O₂ on unpassivated, bare Ru(0001), molecular adsorbate, areal density 0.99 nm⁻² by r2SCAN+rVV10 (remark: a lower site may have been missed; at best metastable, as a reacted form is lower in r2SCAN+rVV10) -> deformation energy of the surface 0.12 eV, deformation energy of the adsorbate 1.55 eV, interaction energy of the deformed adsorbate and surface -3.94 eV, nonlocal dispersion term of the adsorption energy -0.20 eV, zero-point energy change on adsorption 0.03 eV, highest harmonic wavenumber of the adsorbate 620 cm-1
N₂H₄ on am-SiO₂ with a surface Si-CH₃ concentration of 4.1×10¹⁴ cm⁻², molecular adsorbate, areal density 0.69 nm⁻² by r2SCAN+rVV10 (remark: one small patch, and a learned potential made the glass) -> deformation energy of the surface 0.02 eV, deformation energy of the adsorbate 0.00 eV, interaction energy of the deformed adsorbate and surface -0.55 eV, nonlocal dispersion term of the adsorption energy -0.21 eV, zero-point energy change on adsorption 0.04 eV, highest harmonic wavenumber of the adsorbate 3536 cm-1
adsorbed BF₃ on an unsupported MoS₂ monolayer, molecular adsorbate, areal density 0.72 nm⁻² by r2SCAN+rVV10 -> deformation energy of the surface 0.00 eV, deformation energy of the adsorbate 0.01 eV, interaction energy of the deformed adsorbate and surface -0.27 eV, nonlocal dispersion term of the adsorption energy -0.15 eV, zero-point energy change on adsorption 0.01 eV, highest harmonic wavenumber of the adsorbate 1437 cm-1
AlEt3 adsorbed on bare monoclinic HfO2(-111), molecular adsorbate, areal density 0.76 nm⁻² by r2SCAN+rVV10 -> deformation energy of the surface 0.55 eV, deformation energy of the adsorbate 0.96 eV, interaction energy of the deformed adsorbate and surface -4.22 eV, nonlocal dispersion term of the adsorption energy -0.70 eV
Pt(MeCp)Me3 adsorbed on Si0.5Ge0.5(100)-(2×1), with one H on each dimer atom, molecular adsorbate, areal density 0.82 nm⁻² by r2SCAN+rVV10 (remark: one random arrangement of the alloy) -> deformation energy of the surface 0.01 eV, deformation energy of the adsorbate 0.01 eV, interaction energy of the deformed adsorbate and surface -0.54 eV, nonlocal dispersion term of the adsorption energy -0.44 eV
Pt(MeCp)Me3 adsorbed on Si(100)-(2×1), with one F on each dimer atom, molecular adsorbate, areal density 0.85 nm⁻² by r2SCAN+rVV10 -> deformation energy of the surface 0.05 eV, deformation energy of the adsorbate 0.01 eV, interaction energy of the deformed adsorbate and surface -0.57 eV, nonlocal dispersion term of the adsorption energy -0.41 eV
O adsorption on bare α-Al₂O₃(0001), 0.73 adsorbates per nm² by r2SCAN+rVV10 -> deformation energy of the surface 0.73 eV, interaction energy of the deformed adsorbate and surface -2.77 eV, nonlocal dispersion term of the adsorption energy -0.08 eV, zero-point energy change on adsorption 0.08 eV, highest harmonic wavenumber of the adsorbate 916 cm-1
SiH2I2 adsorbed on bare InP(110), coverage 0.68 per nm², intact by r2SCAN+rVV10 (remark: at best metastable, as a reacted form is lower in r2SCAN+rVV10) -> deformation energy of the surface 0.04 eV, deformation energy of the adsorbate 0.01 eV, interaction energy of the deformed adsorbate and surface -0.99 eV, nonlocal dispersion term of the adsorption energy -0.41 eV, zero-point energy change on adsorption 0.01 eV, highest harmonic wavenumber of the adsorbate 2275 cm-1
TiCl₄ on F/H-terminated AlN(101̄0) (one F atop every surface Al, one H atop every surface N), molecular adsorbate, areal density 1.08 nm⁻² by r2SCAN+rVV10 -> deformation energy of the surface 0.16 eV, deformation energy of the adsorbate 0.93 eV, interaction energy of the deformed adsorbate and surface -1.96 eV, nonlocal dispersion term of the adsorption energy -0.44 eV, zero-point energy change on adsorption 0.02 eV, highest harmonic wavenumber of the adsorbate 464 cm-1
HF on unpassivated, bare W(110), molecular adsorbate, areal density 0.88 nm⁻² by r2SCAN+rVV10 (remark: at best metastable, as a reacted form is lower in r2SCAN+rVV10) -> deformation energy of the surface 0.03 eV, deformation energy of the adsorbate 0.04 eV, interaction energy of the deformed adsorbate and surface -0.48 eV, nonlocal dispersion term of the adsorption energy -0.11 eV, zero-point energy change on adsorption 0.02 eV, highest harmonic wavenumber of the adsorbate 3318 cm-1
CO adsorbed on the clean β-Si₃N₄(0001) surface, molecular adsorbate, areal density 0.67 nm⁻² by r2SCAN+rVV10 (remark: the surface is metastable, as it has a lower form) -> deformation energy of the surface 2.13 eV, deformation energy of the adsorbate 1.73 eV, interaction energy of the deformed adsorbate and surface -5.86 eV, nonlocal dispersion term of the adsorption energy -0.17 eV, zero-point energy change on adsorption 0.12 eV, highest harmonic wavenumber of the adsorbate 1371 cm-1
pyridine adsorbed on a free monolayer of h-BN, molecular adsorbate, areal density 0.74 nm⁻² by r2SCAN+rVV10 -> deformation energy of the surface 0.00 eV, deformation energy of the adsorbate 0.00 eV, interaction energy of the deformed adsorbate and surface -0.44 eV, nonlocal dispersion term of the adsorption energy -0.27 eV
SiCl₄ on an initially clean (100) surface of TiN, molecular adsorbate, areal density 0.86 nm⁻² by r2SCAN+rVV10 (remark: at best metastable, as a reacted form is lower in r2SCAN+rVV10) -> deformation energy of the surface 0.89 eV, deformation energy of the adsorbate 4.00 eV, interaction energy of the deformed adsorbate and surface -7.06 eV, nonlocal dispersion term of the adsorption energy -0.63 eV, zero-point energy change on adsorption 0.02 eV, highest harmonic wavenumber of the adsorbate 806 cm-1
dimethylaluminum chloride on clean ZrN(100), molecular adsorbate, areal density 0.73 nm⁻² by r2SCAN+rVV10 -> deformation energy of the surface 0.24 eV, deformation energy of the adsorbate 0.94 eV, interaction energy of the deformed adsorbate and surface -4.10 eV, nonlocal dispersion term of the adsorption energy -0.47 eV
SbCl₃ on unpassivated, bare Cu(111), molecular adsorbate, areal density 1.14 nm⁻² by r2SCAN+rVV10 (remark: at best metastable, as a reacted form is lower in r2SCAN+rVV10) -> deformation energy of the surface 0.05 eV, deformation energy of the adsorbate 0.22 eV, interaction energy of the deformed adsorbate and surface -1.31 eV, nonlocal dispersion term of the adsorption energy -0.51 eV, zero-point energy change on adsorption 0.00 eV, highest harmonic wavenumber of the adsorbate 308 cm-1
O2 adsorbed on Ir(111), with a quarter layer of O in fcc hollows (2×2), coverage 0.98 per nm², intact by r2SCAN+rVV10 -> deformation energy of the surface 0.17 eV, deformation energy of the adsorbate 1.15 eV, interaction energy of the deformed adsorbate and surface -2.56 eV, nonlocal dispersion term of the adsorption energy -0.24 eV, zero-point energy change on adsorption 0.05 eV, highest harmonic wavenumber of the adsorbate 732 cm-1
pyridine adsorbed on bare θ-TaN(0001), ending in Ta, coverage 1.12 per nm², intact by r2SCAN+rVV10 (remark: the surface is metastable, as it has a lower form) -> deformation energy of the surface 0.41 eV, deformation energy of the adsorbate 7.92 eV, interaction energy of the deformed adsorbate and surface -13.00 eV, nonlocal dispersion term of the adsorption energy -0.75 eV
HfCl₄ on Mo(110) with one threefold-hollow O per two surface Mo atoms in a (2×1) arrangement, molecular adsorbate, areal density 0.89 nm⁻² by r2SCAN+rVV10 (remark: at best metastable, as a reacted form is lower in r2SCAN+rVV10) -> deformation energy of the surface 0.54 eV, deformation energy of the adsorbate 1.41 eV, interaction energy of the deformed adsorbate and surface -4.40 eV, nonlocal dispersion term of the adsorption energy -0.69 eV, zero-point energy change on adsorption 0.02 eV, highest harmonic wavenumber of the adsorbate 373 cm-1
CF3COOH adsorbed on bare Ge(100), with buckled dimers (p(2×2)), coverage 0.78 per nm², intact by r2SCAN+rVV10 -> deformation energy of the surface 0.50 eV, deformation energy of the adsorbate 2.66 eV, interaction energy of the deformed adsorbate and surface -4.12 eV, nonlocal dispersion term of the adsorption energy -0.29 eV